Calculated properties

BInN2 (No. 156) by HSE06@PBE -> theoretical band gap E_g 1.9 eV
Se4SnZr, two-dimensional crystal, under an in-plane biaxial strain of +0.8% by GGA-PBEsol -> theoretical band gap E_g 0.0 eV